First-principles data

crystal, space group, case, theory, remark, result
polar Pca2_1 HfO2(001) slab between the Ti faces of two TiN(111) electrodes shorted together, -, "monodomain film of 8 cation layers, rocksalt TiN electrodes strained to the film lattice, sharp interfaces, P relative to cubic fluorite", TASK on r2SCAN+rVV10 geometries, the same calculation in r2SCAN+rVV10 missed its lab check; includes any change in the interface's bonding, n-type Schottky barrier for P away from the electrode relative to P toward it -0.11 eV
initially unpassivated 4H-SiC(11-20) with 7.5 nm⁻² adsorbed F, -, "reaction 1/2 F2(g) → F(surface), surface unit cell of 1.07 nm²", RPBE//r2SCAN+rVV10, r2SCAN+rVV10 missed its lab check on metals, mean energy change of the reaction on going from zero to this coverage -4.07 eV; mean reaction energy between 3.7 nm⁻² and this coverage -4.03 eV
hexagonal niobium(III) nitride, P-6m2, "Ga dissolved, Δμ_i ≤ 0 and vacancy E_f ≥ 0 as the only bounds on the rich limits, no limits from other compounds", optB86b-vdW on r2SCAN geometries, the same calculation in r2SCAN missed its lab check, "equilibrium E_a for Nb-vacancy-assisted diffusion from the ground-state site, Nb-rich 6.03 eV; equilibrium activation energy for diffusion by the N vacancy mechanism, relative to its most stable site (Nb-rich limit) 5.60 eV; equilibrium activation energy for diffusion by the Nb vacancy mechanism, relative to its most stable site (N-rich limit) 3.36 eV; equilibrium E_a for N-vacancy-assisted diffusion from the ground-state site, N-rich 13.61 eV"
β-Si3N4(0001) with 6.0 NH2 and 6.0 NH per nm², -, "band of the rock of NH2 bonded to Hf and N (mixed with the twist of NH2 bonded to Hf and N; one mode per cell) at the reacting site after the step N-HfCl3* + N2H4 → N-HfCl2(NHNH2)* + HCl (earlier: HfCl4 binds at N-H and loses Cl as HCl), 1.5 nm² cell", GGA-PBEsol, "such values missed their lab check in r2SCAN+rVV10; the product may have lower forms; less sure, as it couples to atoms that were held", harmonic frequency ω 575 1/cm
indium gallium zinc oxide, -, "PKA on the O sublattice, layered, Ga/Zn-ordered structure, axes b < a < c, bonded to 3 In and 1 Zn, 182-atom cell at 0 K, kicked along [0.04 1 0.49], 31° from pointing at a bonded neighbour, on a line that passes 1.1 Å from the O atom 2.6 Å ahead, one trajectory after a recoil of 20.6 eV", r²SCAN, not checked against measurements, stored energy of the relaxed damage 5.98 eV
the reaction MoO(OH)Cl2* + H* → MoOCl2* + H2O* on Mo/Si-terminated tetragonal MoSi2(110), -, -, harmonic transition-state theory on RPBE//rev-vdW-DF2, "the saddle is only one stage's, and another may be higher; DFT didn't follow the whole path", "log10 of the forward rate coefficient in s⁻¹ per surface site at 200 °C, for unit coverages of the reactants -1.2; log10 of the forward rate coefficient in s⁻¹ per surface site at 300 °C, for unit coverages of the reactants 1.3; log10 of the forward rate coefficient in s⁻¹ per surface site at 400 °C, for unit coverages of the reactants 3.0; log10 of the backward rate constant in site⁻¹ s⁻¹ at 300 °C and unit coverages 5.7"
CuCl(110) slab, -, "ligand transfer Cl* + HCOOH → HCOO* + HCl, which hands HCOO to a top Cu atom (originally bonded to 3 Cl), surface unit cell of 1.60 nm²", transition-state theory on rev-vdW-DF2//r2SCAN+rVV10, "r2SCAN+rVV10 missed its lab check on barriers; a lower path may exist; the whole slab distorted, so it may not be the real surface", "log10 of the rate in s⁻¹ at which a free site reacts over the barrier with the gas at 1 Torr, 150 °C -6.4; log10 of the rate in s⁻¹ at which a free site reacts over the barrier with the gas at 1 Torr, 250 °C -5.0; log10 of the rate in s⁻¹ at which a free site reacts over the barrier with the gas at 1 Torr, 350 °C -4.0; log10 of the surface reaction rate constant in s⁻¹ at 150 °C, from the adsorbed state -0.7; log10 of the surface reaction rate constant in s⁻¹ at 250 °C, from the adsorbed state 1.7; log10 of the surface reaction rate constant in s⁻¹ at 350 °C, from the adsorbed state 3.4"
gas-phase abstraction Ru(CH2CHCH2)2(cod) + CH3 → Ru(cyclo[CH2CH2CHCHCH2CHCHCH])(CH2CHCH2)2 + CH4, -, "cod: 1,5-cyclooctadiene", PW6B95-D3(BJ)//ωB97X-D3(BJ), the same calculation in ωB97M-V missed its lab check on transition metals' reaction enthalpies, enthalpy change of the reaction at 298 K -46.3 kJ/mol
"monolayer of GaInS3 adopting the α-In2Se3 structure, layer sequence S–In–S–Ga–S from top to bottom", -, "coherent P reversal, clamped lattice, initial state: fourfold metal bottom, sixfold top, s = path length in all-atom coordinates, polar form = fourfold metal below", r2SCAN+rVV10, not checked against measurements, voltage of the top-side vacuum with respect to the bottom-side vacuum at a path length s of 4.26 Å 1.37 V
AlSb (F-43m) with C on 3.12% of the Sb sites (5.4×10²⁰ cm⁻³), -, "periodic array of neutral dopants, at the undoped r2SCAN+rVV10 lattice, no spin-orbit coupling", LAK on r2SCAN geometries, not checked against measurements, "Fermi level depth below the valence band maximum (undoped host, rigid-band approximation, same hole concentration) 0.180 eV; N(E_F) of the undoped host with rigid bands at the same hole concentration 4.5e+21 per eV per cm³"
atomic I adsorbed on Si-terminated IrSi(011) (axes b < a < c) precovered with 7.6 Si per nm², -, 1.57 nm² surface supercell, RPBE//rev-vdW-DF2, the same calculation in rev-vdW-DF2 missed its lab check on clean surfaces; the surface itself rearranges, chemisorption or physisorption energy (negative if bound) -2.09 eV; change in adsorption energy relative to the clean surface (positive = weaker binding) 0.05 eV
substitutional phosphorus on the carbon site in the vicinity of the polar-face 4H-SiC/SiO2 interface, -, "Si-coordinated site (CN = 4) in 4H-SiC, d = 1.2 Å from interface 1, (0001) Si face in contact with SiO2", HISS, one site in one model; one charge is only metastable; includes a wider rearrangement of the stack; its depth differs with its charge; the same calculation in HSE06 missed its lab check, "ε(+1/-1) − E_VBM, 4H-SiC 4.11 eV"
single germanium vacancy near the boundary between SiO2 and (001) Si0.5Ge0.5 pseudomorphically strained to silicon, -, "2.0 Å deep in Si0.5Ge0.5 from interface 2, site coordinated by 1 Ge and 3 Si", HSE, one site in one model; the defect moves or rebonds away from this site; its rebonding leaves an atom further out short of a bond, "total spin magnetisation in charge state -3 1 μB; closest Si···Ge approach across the vacancy at charge state -3 2.37 angstrom; maximum Hirshfeld spin moment on a single atom (Si), charge state -3 0.20 μB"
SiH4 on Co/Si-terminated CoSi(100) with 4.3 preadsorbed PF3 per nm², -, 1.17 nm² surface supercell, rev-vdW-DF2, -, smallest bond length between Si of the adsorbate and Co of the surface 2.41 angstrom; smallest bond length between H of the adsorbate and Co of the surface 1.52 angstrom; max. Si-H bond length (adsorbate) 1.72 angstrom
amorphous 1:2:1 indium-gallium-zinc oxide, -, "O atom (bonded to 1 Ga and 2 Zn; 3.97 Å from the defect) at an O vacancy holding one H (charge -1; as H on metal; the missing O was bonded to 1 In, 1 Ga and 1 Zn; nearest metals Ga at 1.6 Å, Zn at 1.7 Å, In at 2.5 Å, Zn at 3.2 Å and Ga at 3.2 Å)", r²SCAN, "not checked against measurements; a learned potential made the glass; metals trap two of the electrons, and in HSE06 such forms are almost never as stable as charge +1; without the cell's charged background, about 0.2 eV higher per unit of positive charge; with the core hole its sign may differ", "initial-state O 1s binding energy relative to the average for oxygen in the defect-free film -0.59 eV; O 1s binding energy shift in the initial-state approximation, relative to the same atom without the defect -0.10 eV"
bare Rh(111), -, "ordered monolayer of the alcohol C10H5F17O (R-OH → RO* + ½ H2, R = 1H,1H,2H,2H-perfluorodecyl)", rev-vdW-DF2, this kind of calculation missed its lab check, "coverage Γ of lowest E per molecule (tested at 2.3, 2.68 and 3.22) 2.68 molecules/nm²"
amorphous Ga-Zn oxide (Ga:Zn = 2:1), -, "O atom (bonded to 2 Ga and 1 Zn; 2.68 Å from the defect) at an O vacancy with two H 3.4 and 5.8 Å away (charge +2; as one H on metal and a hydroxyl; the missing O was bonded to 2 Ga and 1 Zn; the metals nearest to the vacant site are Ga at 1.7 Å, Ga at 2.0 Å, Zn at 2.2 Å, Ga at 3.3 Å and Zn at 3.4 Å)", HSE06 on r2SCAN geometries, such values missed their lab check; a learned potential made the glass; includes a lasting rearrangement of the glass, NQCC C_Q for ¹⁷O -5.09 MHz
O vacancy in the near-interface region of crystalline monoclinic HfO2(001) on amorphous SiO2, -, "1.7 Å into the monoclinic HfO2 from interface 2, total charge +1, reaction: H in the O vacancy → the vacancy + H on a nearby anion", HSE, one path at one site in one model; not checked against measurements, "barrier for the forward reaction 2.75 eV; activation energy for the reverse reaction, E_a,r 0.83 eV; energy change of the reaction (products minus reactants) 1.91 eV"
Si dangling bond back-bonded to three O atoms near the interface of SiO2 on Si0.75Ge0.25(110) strained to Si, -, "4.3 Å into the amorphous SiO2 from interface 2, total charge 0, reaction: Si-H + HF → Si-F + H2", RPBE, one path at one site in one model; not checked against measurements, energy of the initial state with respect to a lone neutral passivated site and a free HF molecule 0.18 eV; transition-state energy relative to the isolated neutral passivated site and gas-phase HF 1.78 eV; ΔE_rxn (separated reactants → separated products) -1.11 eV
hydroxylated (0001) slab of hexagonal La2O3 (OH coverage: 10.0 nm⁻²), -, "N atom (in C6H17N2OZr; bonded to 2 C and Zr; one of 2 alike) of the adsorbed product of the step O-Zr(NEtMe)3* + H2O → O-Zr(NEtMe)2(OH)* + HNEtMe (earlier: Zr(NEtMe)4 binds at O-H and loses NEtMe as HNEtMe), θ = 0.83 nm⁻²", PBEsol ΔSCF on r2SCAN+rVV10 geometries, "not checked against measurements; one of several forms of this termination; the surface is metastable, as it has a lower form; the product may have lower forms; a little less sure, as it converged slowly", ΔBE(N 1s) vs. N bonded to 2 C and Zr in Zr(NEtMe)4(g) -1.59 eV
pristine GaSb(110), -, "etch step NF3(g) → F (on 1 Ga) + NF2 (on 1 Sb) (NF3 breaking its N-F bond), 1.58 nm² supercell", transition-state theory on r2SCAN+rVV10, not checked against measurements, "log base 10 of the number of barrier crossings per second per open site from the gas at 25 °C and 1 Torr 3.9; log base 10 of the number of barrier crossings per second per open site from the gas at 250 °C and 1 Torr 3.4; log base 10 of the number of barrier crossings per second per open site from the gas at 600 °C and 1 Torr 3.3; log10 k (k in s⁻¹, reaction from the adsorbed state, 25 °C) 11.4; log10 k (k in s⁻¹, reaction from the adsorbed state, 250 °C) 11.7"
zincite (zinc monoxide), -, "complex formed by a substitutional Ag impurity at the Zn site and the Zn self-interstitial, minimum-energy configuration at every charge state", HSE, not checked against measurements, "change in defect formation energy at -1.5% volumetric strain under hydrostatic deformation, charge state +1, Fermi level at the VBM 262 meV; change in defect formation energy at +1.5% volumetric strain under hydrostatic deformation, charge state +1, Fermi level at the VBM -254 meV; change in defect formation energy at -2% biaxial strain in the (001) plane for charge state +1, with the Fermi level at the VBM 291 meV; change in defect formation energy at +2% biaxial strain in the (001) plane for charge state +1, with the Fermi level at the VBM -339 meV; change in defect formation energy at -1% strain under uniaxial stress along [100] for charge state +1, most favorable orientation, Fermi level at the VBM 55 meV; change in defect formation energy at +1% strain under uniaxial stress along [100] for charge state +1, most favorable orientation, Fermi level at the VBM -32 meV"
protolytic elimination of HCl from Zr(NH2)Cl3 + NH3 to form Zr(NH2)2Cl2 in the gas phase, -, -, PW6B95-D3(BJ)//ωB97X-D3(BJ), the same calculation in ωB97M-V missed its lab check on transition metals' reaction enthalpies, enthalpy change of the reaction at 298 K 87.2 kJ/mol
amorphous 5:1:3 indium-gallium-zinc oxide, -, "O atom (bonded to 2 In and 1 Ga; 3.28 Å from the defect) at an O vacancy (charge +2; the missing O was bonded to 2 In and 2 Zn; nearest metals Zn at 2.4 Å, In at 2.6 Å, Zn at 2.6 Å, In at 2.7 Å and In at 3.3 Å)", HSE06 on r2SCAN geometries, such values missed their lab check; a learned potential made the glass; includes a lasting rearrangement of the glass, NQCC C_Q for ¹⁷O 4.14 MHz